Calculated properties

| Formula | Symmetry | Case | Theory | Remark | Result | experimental value |
|---|---|---|---|---|---|---|
| AlBN₂(010) surface | #26 | 5.0 Å film | TPSS | - | ionization energy 5.11 eV | - |
| 2H-WS2 | P63/mmc | Sb substituting for S, under +2.4% of biaxial strain in the (0001) plane, 1 in 16 | LDA | doubtful: it includes the strain energy of another functional's geometry | energy of substitution 2.64 eV | - |
| 2H-gallium(III) arsenide(112̄0) surface | - | 8.0 Å film | PET-MAD-S 1.6 (machine-learned potential) | - | surface energy σ 0.60 J m-2 | GaAs (zinc-blende, F-43m): surface energy 0.86 J/m² ((110) face) |
| Ga₄PN₃ | #215 | - | PBEsol | - | atomic volume 13.3 Å³/atom | - |
| rutile-type zirconium oxide | - | zirconium-site bismuth (Bi_Zr), 1 in 8 | PBEsol | doubtful | total spin moment ms of the cell 0.499 μB; max. atomic spin moment ms 0.060 μB | - |
| In3GaTe2Se2 | P3m1 | P substituting for Se (next to 3 Ga), 1 in 8 | PBE+D3(BJ) | - | a 4.108 Å; unit-cell parameter c 16.44 Å; ⟨d⟩ from the doped site to its 3 NNs 2.431 Å; relative change in volume per atom -2.000 % | - |
| aluminium arsenate (AlAsO₄) | #82 | - | PBE+D3(BJ) | - | calculated widest gap in the density of states around EF 4.507 eV; calculated energy gap between occupied and unoccupied states 4.507 eV | - |
| magnesium tin nitride (MgSnN₂) | #160 | (112̄0) slab, 10.1 Å film | LDA | - | average nearest-neighbor distance ⟨dNN⟩ 2.001 Å; slab thickness d between the centres of the outermost atoms 8.603 Å; shortest nearest-neighbor distance 1.921 Å | - |
| BaHg | #221 | - | PBE+D3(BJ) | - | electronic density of states near the Fermi level (within about 0.4 eV) 0.753 states/eV per atom | - |
| TiIrO₄ | #65 | oxygen-site nitrogen (N_O) (next to 1 Ir and 2 Ti), 1 in 16 | PBE | doubtful: it includes the strain energy of another functional's geometry | energy of substitution 3.09 eV | - |
| vanadium(IV) oxide(B) | #12 | (100) slab, 5.7 Å film | r2SCAN | - | magnetization M 0.33 μ_B/atom | - |
| Ni₂GaAs(100) surface | #31 | 6.9 Å film | LDA | - | work function Φ 4.82 eV | - |
| CaF2-type cobalt disilicide(111) surface | - | 15.3 Å film | PBE | - | electronic density of states near the Fermi level (within about 0.2 eV) 0.467 states/eV per atom | - |
| Ta2WMo2 | Fmmm | (010) surface, 4.6 Å film | PBEsol | - | work function Φ 4.64 eV | - |
| Hg₅S₄Te | #119 | sulfur-site arsenic (As_S) (site 2 of 2), 12.5% As | r2SCAN | - | a 4.282 Å; unit-cell parameter c 30.70 Å; ⟨d⟩ from the doped site to its 4 NNs 2.555 Å; relative change in volume per atom 0.833 % | - |
| CoCuAl₂(010) surface | #65 | 14.0 Å film | r2SCAN | - | electronic density of states near the Fermi level (within about 0.2 eV) 0.644 states/eV per atom | - |
| Zn₃PbSi₂Cl₁₈ | - | sheet | r2SCAN | - | electron effective mass m* 2.29 m_e | - |
| LuScTa₂O₈ | #3 | neutral lutetium antisite on the tantalum site (Lu_Ta) (site 1 of 2), 24-atom cell, from the pure elements | PBE | doubtful: it includes the strain energy of another functional's geometry | formation energy E_f 4.09 eV | - |
| ferroelectric LiTaO3 | R3c | (11-20) surface, 5.1 Å film | PBEsol | - | EA 2.48 eV | - |
| ZrTiS₄ | #164 | neutral zirconium monovacancy (V_Zr), 24-atom cell, from the pure elements | optB86b-vdW | doubtful: it includes the strain energy of another functional's geometry | formation energy E_f 8.69 eV | - |
| zinc-blende gallium(III) nitride(110) surface | #216 | 4.8 Å film | PBEsol | - | calculated direct gap Eg,dir 1.740 eV | bulk GaN (cubic, F-43m): band gap 3.3 eV |
| Ba₂Sn | #62 | - | HSE03 | - | calculated Eg 0.23 eV | - |
| In₃GaAlP₄As | #8 | - | PBEsol | - | directionally averaged hole effective mass (harmonic mean) 0.169 m_e; energy relative to the composition-weighted average of Ga₄AlP₄As and In₄AlP₄As in their Cm forms 8.236 meV/atom | - |
| RuGe(110) surface | #221 | 8.6 Å film | PBEsol | - | work function Φ 4.88 eV | - |
| TaVO4 | Cmmm | - | CHGNet 0.3.0 (machine-learned potential) | - | atomic volume 11.5 Å³/atom | - |
| SnSiO₄ | #20 | - | PBEsol | - | arithmetic mean of the Voigt and Reuss shear moduli 15.78 GPa; Young's modulus (Voigt–Reuss–Hill average) 30.44 GPa; maximum zone-centre vibrational frequency of the computational cell 1036 cm⁻¹; longitudinal acoustic velocity (polycrystalline average) 2.915 km/s; transverse acoustic velocity vT in polycrystalline form 2.096 km/s; θD from elastic constants 266.5 K | - |
| GeSiO₄ | #82 | germanium-site antimony (Sb_Ge), 1 in 5 | BLYP+D3(BJ) | doubtful: it includes the strain energy of another functional's geometry | energy of substitution 2.51 eV | - |
| LaNi₂Ge₂(100) surface | #139 | 4.2 Å film | PET-MAD-S 1.6 (machine-learned potential) | - | surface energy σ 1.29 J m-2 | - |
| ZrSeTe | #164 | sheet, 2 layers | PBE+D3(BJ) | - | calculated Eg 0.00 eV | - |
| WSeTe | P63mc | Sn substituting for W, under -1.5% of biaxial strain in the (0001) plane, 1 in 8 | PBE+D3(BJ) | - | a 3.336 Å; unit-cell parameter c 13.55 Å; ⟨d⟩ from the doped site to its 6 NNs 2.813 Å; relative change in volume per atom 1.737 % | - |
| Sc3AlN4 | C2/m | - | PBE | doubtful: it includes the strain energy of another functional's geometry | heat of formation -1.72 eV/atom | - |
| MgZnO₂(112̄0) surface | #156 | 8.2 Å film | PBEsol+D3(BJ) | - | surface energy σ 1.77 J m-2 | - |